How well do first-principles methods describe vuorelainenite (MnV2O4)?

Density
- calculated, DFT-PBE: 4.81 g/cm³
- calculated, r2SCAN+U: 4.72 g/cm³
- calculated, DFT-r2SCAN: 4.83 g/cm³
- calculated, SCAN: 4.84 g/cm³
- experiment: 4.76 g/cm³ (cubic spinel, pycnometry)
- experiment: 4.74 g/cm³ (cubic spinel, X-ray density)
- experiment: 4.7 g/cm³ (cubic spinel, pycnometry)